Crystal & Space group & Case & Method & Diffusion barrier along a path using only the mobile ion's own lattice sites [eV] \\
\hline
BiSb3Te6 & R-3m & Bi migration by the vacancy mechanism, charge: 3, path: the easiest & r2SCAN+rVV10 on a learned potential's paths & 1.80 \\
cubic ordered Mg₀.₂₅Cd₀.₇₅Te & P-43m & V_Mg migration, ion charge: 2, path: the easiest & HSE06 on a learned potential's paths & 1.36 \\